Calculated properties

La3Cu4Al3In (R3m) by PET-OMat-S (machine-learned potential) -> volume 21.3 Å^3/atom